DFT results

aqueous cleavage of the Si-O bond of Si(CH(CH3)2)(OH)2-OSiH3 (a cluster model of a low-k film or a silane's monolayer) by water, 3 further explicit waters, in pure water, associative path
functional: r2SCAN-D4/SMD//B3LYP-D4
remark: this method missed its lab check; in ωB97M-V/SMD it lies below a neighboring minimum, so is no barrier from that side
free energy of activation from the separated reactants to the first transition state at 25 °C (Si–O bond formation with 2 hydrogen transfers): 88.5 kJ/mol
free-energy change from the separated reactants to the second transition state (Si–O bond scission accompanied by hydrogen transfer) at 25 °C: 94.3 kJ/mol